crystal & case & method & average Z*_Born(Sr) [e] & average Z*_Born(Zr) [e] & average Z*_Born(O) [e] \\
\hline
t-phase ZrO2 (P42/nmc) with 3.12% Sr (cation-site basis) and 1.56% compensating O vacancies (O-site basis) & polar-phase (111) in-plane lattice, ε_∥ = +1%, this phase in its lowest-energy epitaxial orientation, single quasirandom Zr31SrO63 supercell & r2SCAN+rVV10 & 2.59 & 5.40 & -2.70 \\